Simulation summary

Within DFT-PBE, Al2Ga2PAs2Sb (P2) is found to have a mean Ga–neighbor distance (4 nearest neighbors) of 2.519 angstrom and a mean Al–neighbor distance (4 nearest neighbors) of 2.510 angstrom.
a VMn2Si(1 1 0) slab (Fm-3m) (4.0 Å thick layer) was studied in DFT-PBEsol (remark: doubtful), where its density of electronic states g(E) within roughly 0.2 eV on either side of the Fermi level equals 0.818 states/eV per atom, its spin polarization around the Fermi energy equals -36.34 % and its largest local magnetic moment (spin contribution) equals 1.876 Bohr magnetons.
Within PET-OMat-S (machine-learned potential), PbSi2Ge3 (P3m1) is found to have a cell volume per atom of 25.3 Å^3/atom.
A 2D slab of Ga4Te2SeS (Cm) (layer number N = 1) was studied in HSE06@PBE, where its calculated energy gap equals 2.22 eV.
Within optB88-vdW, Zn2AsBr (R3m) is found to have a calculated energy gap of 0.00 eV.
Neutral Mg on the Zn site in Mg2CdZnS4 (R3m) (32-atom supercell, elemental reference states) was studied in MACE-MPA-0 (machine-learned potential), where its energy of formation equals -1.32 eV.
Within rev-vdW-DF2, SnSi2C3 (Imm2) is found to have a ΔE_f of 0.57 eV/atom.
Within PBE+D3(BJ), WMoS4 (P-6m2) is found to have a length of lattice vector a of 3.152 angstrom, a c-axis lattice parameter of 12.12 angstrom, a ρ of 6.500 g/cm3, an average nearest-neighbour interatomic distance of 2.404 angstrom and a mean W–neighbor distance (6 nearest neighbors) of 2.407 angstrom.